Computed values

hydroxylated (001) face of monoclinic-phase HfO2 bearing 7.6 bridging OH groups per square nanometer, surface Hf atom (bonded to 6 O, and to N of the adsorbate; 1.0 Å below the adsorbate-free surface's top heavy atom) beside reacted HfCp(NMe2)3 (turned into C11H24HfN3 (with H from the slab, on Hf and O)), coverage 0.95 per nm²; HSE06 ΔSCF on r2SCAN+rVV10 geometries (remark: its lab check passed, but had no case like this; its calibration, in a metal, may not carry over; other products may be lower; less sure for a transition metal in a compound); core-level Hf 4f7/2 binding energy (from the vacuum level of the adsorbate-free surface, calibrated to one measured line) 21.61 eV